Simulation summary

Compound; Space group; Method; Result
Ag2ZnGeS4; Pmn21; r²SCAN; "C44 15.3 GPa; C55 17.2 GPa; C66 15.5 GPa"
C₅H₆N₃NaO₇; P2₁/m; r2SCAN+rVV10; C46 -9.3 GPa
ordered BeSn₀.₅Si₀.₅As₂; I4̄; r²SCAN; "C11 128 GPa; C12 49.4 GPa; C13 48.1 GPa; C33 127 GPa; C44 64.7 GPa; C66 66.3 GPa"
IrPtSi₂Zn₄; P6̄m2; r²SCAN; "C11 296 GPa; C12 176 GPa; C13 59.1 GPa; C33 271 GPa; C44 41.9 GPa"
NdPt2B; P6222; r²SCAN; "C11 229 GPa; C12 127 GPa; C13 121 GPa; C33 196 GPa; C44 42.6 GPa"
3R-CCl₂Lu₂; -; r2SCAN+rVV10; "C11 168 GPa; C12 36.1 GPa; C13 11.2 GPa; C33 45.3 GPa; C44 10.8 GPa; C14 -3.2 GPa"
CMn₂Si₂Zr₂; C2/m; r²SCAN; C46 -2.1 GPa
PtSeTe₂Y₄; P2/m; r2SCAN+rVV10; "C11 111 GPa; C12 38.2 GPa; C13 44.6 GPa; C22 119 GPa; C23 50.2 GPa; C33 104 GPa"